Calculations on interstitial oxygen (O_{i}) in β-Si3N4 (P6_3/m) (neutral) with PBEsol yield a dNN(O–N) of 1.51 Å, an O–N stretching force constant for the nearest N atom of 18.5 eV/Å², a dNN(O–Si) of 1.81 Å and an O–Si stretching force constant for the nearest Si atom of 8.1 eV/Å².